DFT results

## hydroxylated monoclinic ZrO2(-111), with 4.5 bridging OH per nm², surface Zr atom (bonded to 6 O, and to O of the adsorbate; 1.3 Å below the adsorbate-free surface's top heavy atom) beside reacted dicobalt hexacarbonyl tert-butylacetylene (rearranged), coverage 0.75 per nm²
r2SCAN+rVV10 results
remark: other products may be lower
minimum bond distance r_min(Zr–O): 2.05 Å
max. Zr-O bond distance: 2.39 Å
distance from surface Zr to the bonded O atom of the adsorbate: 2.20 Å